Simulation summary

We ran DFT-PBE on MnHg3 (P4/mmm) and found that its average volume per atom is 21.4 A^3/atom.

When W2MoO9 (Cmmm) is calculated with PET-OMAD-S (machine-learned potential), the isotropic shear modulus μ (Hill approximation) is 108.1 GPa and the Hill Young's modulus EH is 268.4 GPa.

When Na3AgO (Pm-3m) (-2.4% biaxial strain in the (001) plane, other dimensions held) is calculated with MACE-MPA-0 (machine-learned potential), the strain energy per atom is 5.780 meV atom⁻¹ and the mean in-plane normal stress in the tension-positive convention is -1.896 GPa.

We ran PET-OMat-S (machine-learned potential) on Ti2CN (P-3m1) and found that its average volume per atom is 9.9 A^3/atom.